Computed values

a-InGaZnO4 (cooling rate 270 K/ps), In atom (bonded to 4 O at 2.03 to 2.12 Å), quenched structure 7, no defects by r2SCAN with semicore states (remark: such values missed their lab check, which had only other elements; a learned potential made the glass) → ¹¹⁵In quadrupolar coupling constant C_Q 214 MHz